Simulation summary

r²SCAN+rVV10//rev-vdW-DF2 run on step in which adsorbed CH3C(CH)CHC(CH)CH3 and adsorbed O react to give adsorbed CH3C(C)CHC(CH)CH3 and adsorbed OH on Ru(10-15) (remark: the same calculation in rev-vdW-DF2 missed its lab check) finished: activation energy relative to the separately adsorbed reactants = 1.10 eV
optB88-vdW//rev-vdW-DF2 run on step in which adsorbed MoHF4 and adsorbed H react to give adsorbed MoF4 and adsorbed H2 on Mo(110) (remark: the same calculation in rev-vdW-DF2 missed its lab check; only an estimate, as no saddle converged) finished: activation energy relative to the separately adsorbed reactants = 1.79 eV